Computed values

Within r2SCAN, Na2Pd3O4 (space group Immm) is found to have a highest polar longitudinal frequency of 607 cm-1.

BiScO3 (space group R3c) was studied in r2SCAN, where its highest polar longitudinal frequency equals 631 cm-1.

Ca2PtRhO6 (calcium platinum rhodium oxide) (space group C2/m) was studied in PBEsol+U, where its highest polar longitudinal frequency equals 683 cm-1.

Na5Zr2F13 (sodium zirconium fluoride) (space group C2/m) was studied in r2SCAN, where its highest polar longitudinal frequency equals 599 cm-1.

orthorhombic BiB3O6 was studied in r2SCAN, where its highest polar longitudinal frequency equals 1331 cm-1.

Nb2MoO8 (niobium molybdenum oxide) (space group P1) was studied in r2SCAN, where its highest polar longitudinal frequency equals 994 cm-1.

Within r2SCAN+U and HSE06, BaCo(SeO3)2 (space group Pnma) is found to have a highest polar longitudinal frequency of 828 cm-1.

Within r2SCAN, ZnBeS2 (zinc beryllium sulfide) (space group I-42d) is found to have a highest polar longitudinal frequency of 595 cm-1.

BaAs2P (space group C2/m) was studied in r2SCAN and r2SCAN+rVV10, where its highest polar longitudinal frequency equals 339 cm-1.

BaAg2GeF8 (space group P2/m) was studied in r2SCAN, where its highest polar longitudinal frequency equals 635 cm-1.

SrSc2O4 (strontium scandium oxide) (space group Cmcm) was studied in r2SCAN, where its highest polar longitudinal frequency equals 703 cm-1.

Within r2SCAN+U and PBEsol+U, TiWO4 (titanium tungsten oxide) (space group P2/m) is found to have a highest polar longitudinal frequency of 791 cm-1.

BaAlRuO6 (barium aluminum ruthenium oxide) (space group P312) was studied in r2SCAN and HSE06, where its highest polar longitudinal frequency equals 748 cm-1.

h-BN (space group P63/mmc) was studied in r2SCAN and r2SCAN+rVV10, where its highest polar longitudinal frequency equals 1620 cm-1. Measurements on BN (zincblende, F-43m) find a zone-centre LO phonon of 162 meV (approximate value, Raman spectroscopy).

Within r2SCAN+U and HSE06, Sr2Mn3O8 (strontium manganese oxide) (space group C2/m) is found to have a highest polar longitudinal frequency of 718 cm-1.

Within r2SCAN+U and HSE06, Sr2TaVO6 (space group I4/m) is found to have a highest polar longitudinal frequency of 779 cm-1.

Within r2SCAN and HSE06, Sr3IrO6 (space group R-3) is found to have a highest polar longitudinal frequency of 678 cm-1.

half-Heusler VCoGe was studied in r2SCAN, where its highest polar longitudinal frequency equals 378 cm-1.

Within r2SCAN and HSE06, GdZnAsO (space group P4/nmm) is found to have a highest polar longitudinal frequency of 547 cm-1.

V3O5F (space group Pmn21) was studied in r2SCAN+U and HSE06, where its highest polar longitudinal frequency equals 827 cm-1.

Within r2SCAN and r2SCAN+rVV10, HgZnTe2 (space group I-42d) is found to have a highest polar longitudinal frequency of 196 cm-1.

Within r2SCAN and r2SCAN+rVV10, BaMgBiF (barium magnesium bismuth fluoride) (space group P4/nmm) is found to have a highest polar longitudinal frequency of 300 cm-1.

Within r2SCAN, Ca3Si2O7 (space group P21/c) is found to have a highest polar longitudinal frequency of 1057 cm-1.

BaLaCuO4 (barium lanthanum copper oxide) (space group I4mm) was studied in r2SCAN and HSE06, where its highest polar longitudinal frequency equals 618 cm-1.